[PBEsol] B1 lead sulphide, (110) face, 8.5 Å slab: electron affinity = 3.39 eV; vs expt.: PbS (Fm-3m): electron affinity = 4.6 eV (300 K)
[r2SCAN] Ga3Al2Sb5 (Imm2), (100) surface, 4.3 Å film: electron affinity = 3.77 eV
[LDA] PbSe (Cmcm), sheet, 2 layers: electron affinity = 3.79 eV; vs expt.: PbSe (Fm-3m): electron affinity = 4.2 eV
[optB86b-vdW] rhombohedral BiSbSTe₂ (#160), ultrathin sheet, 2L (remark: doubtful): electron affinity = 4.19 eV
[WC] monoclinic AgGaAsBr (#9), (010) face, 12.5 Å slab: electron affinity = 3.96 eV
[r2SCAN] orthorhombic Cd₂SeS (#31), (100) face, 6.4 Å slab: electron affinity = 3.98 eV
[HSE06] valentinite (diantimony trioxide), (001) face, 10.8 Å slab: electron affinity = 3.13 eV
[PBE+D3(BJ)] tetragonal Au₂WS₄ (#111), ultrathin sheet, 2L: electron affinity = 4.17 eV
[PBE] InAlN₂, slab model of the (112̄0) surface, thickness: approx. 8 Å, indexing: ordered cell, substitution: Y for outermost In: electron affinity = 1.77 eV
[PBE] 3R-MoS2 (R3m), sheet, 2 layers (remark: doubtful): electron affinity = 4.17 eV; vs expt.: MoS2 (P63/mmc): electron affinity = 4 eV
[HSE06@PBE] monoclinic Bi₂Sb₂Se₃Te₃ (#8), ultrathin sheet, 1 ML (remark: doubtful): electron affinity = 4.61 eV
[PBEsol] thortveitite-type indium germanate, (110) face, 10.6 Å slab: electron affinity = 5.88 eV